BEEF-vdW run on Fe7Ga3 in C2/m finished: D(E) averaged from about 0.2 eV below to about 0.2 eV above E_F = 0.537 states/eV per atom, degree of spin polarisation around E_F = -42.45 %, maximum local spin moment = 2.389 μB
PBEsol run on B3NPAs in Cm finished: D(E) averaged from about 0.2 eV below to about 0.2 eV above E_F = 0.090 states/eV per atom, G_H = 107.9 GPa, modulus of elasticity (Hill average) = 268.4 GPa, isotropic Poisson ratio (VRH) = 0.244, polycrystalline longitudinal elastic wave velocity v_l = 9.041 km s⁻¹, transverse elastic wave velocity in the polycrystal = 5.261 km s⁻¹